Calculated properties

When a neutral In-on-Au antisite in RbAu4In2 in I4/mcm (28-atom cell) is calculated with r2SCAN, the mean outward shift of the defect site's first shell of neighbours is 0.014 Å and the largest shift of a host atom is 0.264 Å.

When a neutral vacant P site (VP) in Al2PAs in P-4m2 (simulation box of 64 atoms) is calculated with PBEsol, the mean outward shift of the defect site's first shell of neighbours is -0.224 Å and the largest shift of a host atom is 0.246 Å.

We ran r2SCAN on a neutral vacant Sn site (VSn) in half-Heusler SnCuMg (simulation box of 24 atoms) and found that its mean outward shift of the defect site's first shell of neighbours is 0.139 Å and its largest shift of a host atom is 0.139 Å.

We ran PBEsol on a neutral vacant Ge site (VGe) in SiGe in Imm2 (-1% biaxial strain in the (001) plane ({100} in the parent tetragonal cell), 32-atom supercell) and found that its mean outward shift of the defect site's first shell of neighbours is -0.306 Å and its largest shift of a host atom is 0.481 Å.

We ran LDA on a neutral Ga-on-As antisite (GaAs) (site 2 of 4) in GaAlAs2 in Cm (simulation box of 32 atoms) and found that its mean outward shift of the defect site's first shell of neighbours is 0.021 Å and its largest shift of a host atom is 0.072 Å.

When a neutral vacant Se site (VSe) (site 5 of 5) in Bi6TeSe5 in P3m1 (simulation box of 36 atoms) is calculated with PBE+D3(BJ), the mean outward shift of the defect site's first shell of neighbours is -0.133 Å and the largest shift of a host atom is 0.138 Å.

When a neutral Zr vacancy (site 2 of 2) in Zr2NbMoN4 in Pmm2 (32-atom cell) is calculated with LDA, the mean outward shift of the defect site's first shell of neighbours is 0.047 Å and the largest shift of a host atom is 0.103 Å.

We ran PBEsol on a neutral Hg-on-Cd antisite (HgCd) in Zn2HgCdS4 in Cm (32-atom simulation cell, +1% equibiaxial strain parallel to (10-10)) and found that its mean outward shift of the defect site's first shell of neighbours is 0.016 Å and its largest shift of a host atom is 0.041 Å.